First-principles data

compound, case, functional, remark, result
interfacial W at coincident Cu(111)/3C-SiC(-1-1-1) (C-terminated), "area per solute 0.72 nm², supercell with 13:9 surface cells, rotation angle 13.9°, in-plane strains in SiC of -1.4% and -1.4%", RPBE, "the same calculation in r2SCAN missed its lab check; an idealized interface, with no sites tried inside the SiC", "Rice-Wang change in cleavage work per impurity atom (negative when embrittling), impurity left on the Cu side of the cleaved interface 0.67 eV"
Mg at the Σ13 (431)[-111] symmetric tilt grain boundary in fcc Cu, one solute atom per 0.98 nm², r2SCAN, only its sign was checked against measurements, "Δ(2γ_int) per solute atom in the Rice-Wang model, solute in the as-cleaved position (negative = embrittling) 0.04 eV; change in work of separation per unit area (solute left in its as-cleaved position) 0.01 J m⁻²"
interfacial As in the Cu(111)/Si3N4(0001) coincidence interface (beta polymorph of Si3N4), "area per solute 0.50 nm², supercell with 9:1 surface cells, rotation angle 0°, in-plane strains in Si3N4 of -0.3% and -0.3%", PBEsol, "the same calculation in r2SCAN missed its lab check; an idealized interface, with no sites tried inside the Si3N4; the conductor would break within itself first; the fracture surfaces are metastable", "Rice-Wang change in cleavage work per impurity atom (negative when embrittling), impurity left on the Cu side of the cleaved interface -1.01 eV"
S at the [0001] Σ13 (31-40) symmetric tilt grain boundary in hcp Ru, solute coverage of one atom per 0.83 nm², PBEsol, only its sign in r2SCAN was checked against measurements, "Rice-Wang change in cleavage work per impurity atom (negative when embrittling), impurity at its minimum-energy site on either cleaved surface -2.66 eV"